Simulation summary

[r2SCAN] Co2AgCu in P1: density of electronic states g(E) within roughly 0.4 eV on either side of the Fermi level = 0.665 states/eV per atom, electron spin polarization in an energy window around EF = -60.58 %, largest atomic spin magnetic moment = 1.933 Bohr magnetons
[PBEsol] SnGe in No. 45: density of electronic states g(E) within roughly 0.4 eV on either side of the Fermi level = 0.260 states/eV per atom, enthalpy of mixing ΔH_mix with respect to pure Ia3̄ tin and Ia3̄ germanium = 20.71 meV atom⁻¹
[r2SCAN] KTiPBr2 in P-6m2, Sn substituting for P, 1 in 7: density of electronic states g(E) within roughly 0.4 eV on either side of the Fermi level = 0.163 states/eV per atom
[LDA] ilmenite TiFeO₃ in No. 148: density of electronic states g(E) within roughly 0.4 eV on either side of the Fermi level = 0.378 states/eV per atom, electron spin polarization in an energy window around EF = -99.64 %, largest atomic spin magnetic moment = 3.675 Bohr magnetons; vs expt.: ordered moment 4 μB (ilmenite, for Fe)
[PBEsol] InGaSe3 in R32, Al substituting for Ga, 1 in 6 (remark: doubtful: the average over energy may be far from the value at the Fermi level itself, and can even change the other way): density of electronic states g(E) within roughly 0.4 eV on either side of the Fermi level = 0.249 states/eV per atom
[PBEsol] LiCo₂ in No. 194, nickel at the cobalt position (site 1 of 2), 12.5% Ni substitution: density of electronic states g(E) within roughly 0.4 eV on either side of the Fermi level = 1.011 states/eV per atom, electron spin polarization in an energy window around EF = -54.97 %, total magnetic moment per cell = 10.7 Bohr magnetons, largest atomic spin magnetic moment = 1.666 Bohr magnetons
[r2SCAN] LaRu₂Al₂B in No. 123, platinum at the ruthenium position, 1/8 substitution: density of electronic states g(E) within roughly 0.4 eV on either side of the Fermi level = 0.359 states/eV per atom
[optB88-vdW] TaSi₃C₄ in No. 8: density of electronic states g(E) within roughly 0.4 eV on either side of the Fermi level = 0.297 states/eV per atom
[PBEsol] SnZnSeTe in No. 160, gallium at the tin position, 1/7 substitution: density of electronic states g(E) within roughly 0.4 eV on either side of the Fermi level = 0.256 states/eV per atom
[r2SCAN] Zn₄ZrP₂As₂ in No. 123: density of electronic states g(E) within roughly 0.4 eV on either side of the Fermi level = 0.137 states/eV per atom
[rev-vdW-DF2] Ga₄B₂P₅Sb in No. 156, neutral phosphorus-on-boron antisite (site 2 of 2), calculated in a cell of 36 atoms: density of electronic states g(E) within roughly 0.4 eV on either side of the Fermi level = 0.134 states/eV per atom
[PBEsol] hP12-WB₂ in No. 194: density of electronic states g(E) within roughly 0.4 eV on either side of the Fermi level = 0.275 states/eV per atom
[SCAN] TiMo₃CN₃ in No. 156, phosphorus at the carbon position, 1/4 substitution: density of electronic states g(E) within roughly 0.4 eV on either side of the Fermi level = 0.359 states/eV per atom
[LDA] η2-AlCu, gold at the copper position (site 3 of 3), 1/15 substitution: density of electronic states g(E) within roughly 0.4 eV on either side of the Fermi level = 0.185 states/eV per atom
[PBEsol] CuSe₂ in No. 205, iron at the copper position, 1/8 substitution (remark: doubtful): density of electronic states g(E) within roughly 0.4 eV on either side of the Fermi level = 0.558 states/eV per atom
[LDA] AuInTe₂ in No. 160, arsenic at the tellurium position (next to 3 Au and 1 In), 1/14 substitution (remark: doubtful): density of electronic states g(E) within roughly 0.4 eV on either side of the Fermi level = 0.176 states/eV per atom
[PBE] CsCl-type FeRh, manganese at the iron position, 6.25% Mn substitution (remark: doubtful): density of electronic states g(E) within roughly 0.4 eV on either side of the Fermi level = 0.848 states/eV per atom, electron spin polarization in an energy window around EF = -61.63 %
[PBEsol] IrCuAl₄ in No. 97: density of electronic states g(E) within roughly 0.4 eV on either side of the Fermi level = 0.405 states/eV per atom
[r2SCAN] AuTe₂I in No. 51: density of electronic states g(E) within roughly 0.4 eV on either side of the Fermi level = 0.156 states/eV per atom
[r2SCAN] Ti₂SiGe in No. 47, gallium at the silicon position, 1/8 substitution: density of electronic states g(E) within roughly 0.4 eV on either side of the Fermi level = 0.569 states/eV per atom
[PBEsol] VO₂(R), neutral interstitial nitrogen atom, calculated in a cell of 24 atoms: density of electronic states g(E) within roughly 0.4 eV on either side of the Fermi level = 0.502 states/eV per atom, electron spin polarization in an energy window around EF = 61.11 %, total magnetic moment per cell = 6.591 Bohr magnetons, largest atomic spin magnetic moment = 1.048 Bohr magnetons
[r2SCAN] NbMo₃C₂N₂ in No. 156, boron at the carbon position (next to 6 Mo), 1/8 substitution: density of electronic states g(E) within roughly 0.4 eV on either side of the Fermi level = 0.294 states/eV per atom
[r2SCAN] MoRu in P-6m2, Cr substituting for Mo, 1 in 18: density of electronic states g(E) within roughly 0.4 eV on either side of the Fermi level = 0.913 states/eV per atom
[r2SCAN] CoZrP₂ in No. 129, hafnium at the zirconium position, 25% Hf substitution: density of electronic states g(E) within roughly 0.4 eV on either side of the Fermi level = 0.577 states/eV per atom